{"formula": "Ta₂N", "sg": "P3̄1m", "case": "carbon trapped by the tantalum vacancy", "xc": "r2SCAN+rVV10 on rescaled r2SCAN geometries", "remark": "not checked against measurements; the lowest interstitial has a host atom off its site, which may take a high barrier to reach; in the undisturbed crystal it would dissolve less, bind to vacancies more strongly and perhaps move faster", "log10 of the vacancy-to-host-atom ratio at which half of the carbon is trapped at 100 °C": -2.8, "log10 of the vacancy-to-host-atom ratio at which half of the carbon is trapped at 400 °C": -1.6, "log10 of the vacancy-to-host-atom ratio at which half of the carbon is trapped at 800 °C": -1.1}
{"formula": "TaSi₂", "sg": "P6₂22", "case": "carbon trapped by the tantalum vacancy", "xc": "r2SCAN", "remark": "not checked against measurements", "log10 of the vacancy-to-host-atom ratio at which half of the carbon is trapped at 100 °C": -15.1, "log10 of the vacancy-to-host-atom ratio at which half of the carbon is trapped at 400 °C": -8.8, "log10 of the vacancy-to-host-atom ratio at which half of the carbon is trapped at 800 °C": -5.9}